First-principles data

When a Sc3In/6H-SiC(000-1) Schottky contact is calculated with r²SCAN with HSE06 band edges (remark: this method failed its lab check), the n-type Schottky barrier height is 0.79 eV and the p-type Schottky barrier height is 2.12 eV.

We ran r²SCAN+rVV10 on MAX-phase Zr2InN(0001) on top of cubic Cu3TaSe4(110) and found that its minimum interfacial distance is 2.56 Å and its interfacial dipole is -0.58 eV.

When the trigonal Tm2O2S(0001)/tetragonal SnO2(100) heterojunction is calculated with r²SCAN+rVV10 with HSE06 band edges (remark: 4f levels left out), the valence band offset (film relative to the substrate) is 1.29 eV and the conduction band offset (film relative to the substrate) is 2.57 eV.

When an Au3Zn/GaAs(100) Schottky contact is calculated with r²SCAN with HSE06 band edges (remark: this method failed its lab check), the n-type Schottky barrier height is 0.82 eV and the p-type Schottky barrier height is 0.41 eV.

When a MoRh3/GaN(10-10) Schottky contact is calculated with r²SCAN with HSE06 band edges (remark: this method failed its lab check), the n-type Schottky barrier height is 1.39 eV and the p-type Schottky barrier height is 1.76 eV.

We ran r²SCAN on NbCr2 on ZnO(0001) and found that its γ_int is -0.77 J m-2.

When the a-HfO2/crystalline TaZrC2 interface, interfacial oxygen 4.5 nm⁻² is calculated with r²SCAN (remark: a learned potential made the glass; this method failed its lab check), the effective gate work function φm,eff is 3.598 eV.

When the tetragonal RbAlF4(100)/wurtz-kesterite Ag2ZnSiS4(010) heterojunction is calculated with r²SCAN+rVV10 with HSE06 band edges, the valence band offset (film relative to the substrate) is -4.77 eV and the conduction band offset (film relative to the substrate) is 1.91 eV.

When the orthorhombic YF3(010)/tetragonal BaHfN2(001) heterojunction is calculated with r²SCAN+rVV10 with HSE06 band edges, the valence band offset (film relative to the substrate) is -8.18 eV and the conduction band offset (film relative to the substrate) is -0.01 eV.

We ran r²SCAN+rVV10 on tetragonal AlGaAs2(100) [zincblende (110)] on top of rhombohedral CaPdF6(01-12) and found that its W_sep is 3.39 J m-2, its minimum interfacial distance is 1.66 Å and its interfacial dipole is -1.70 eV.

When orthorhombic Zn2SnO4(001) [spinel (100)] on top of cubic Si(100) is calculated with r²SCAN+rVV10, the minimum interfacial distance is 1.70 Å and the interfacial dipole is -1.09 eV.

We ran dielectric-dependent PBE0 on an a-Al0.9La0.1O1.5/Ge7Sn gate stack (remark: a learned potential made the glass; this method failed its lab check) and found that its calculated Eg of the dielectric is 7.064 eV.

When Pnma CaH2(011) on Fm-3m RbF(100) is calculated with r²SCAN+rVV10, the W_sep is 0.48 J m-2, the minimum interfacial distance is 2.34 Å and the interfacial dipole is 2.37 eV.

We ran r²SCAN+rVV10 with HSE06 band edges on a cubic V3Sn(111) contact on triclinic Fe3Al2Si3(001) (remark: this method failed a lab check: a barrier's change between two metals on one substrate) and found that its n-type Schottky barrier height is 0.79 eV and its p-type Schottky barrier height is 0.21 eV.

When the cubic RbH(110)/tetragonal LiOH(001) heterojunction is calculated with r²SCAN+rVV10 with HSE06 band edges, the valence band offset (film relative to the substrate) is 2.55 eV and the conduction band offset (film relative to the substrate) is 0.26 eV.

We ran r²SCAN with HSE06 band edges on a Nb5Si3/Si(100) Schottky contact, with interfacial O (remark: this method failed its lab check) and found that its n-type Schottky barrier height is 0.40 eV and its p-type Schottky barrier height is 0.72 eV.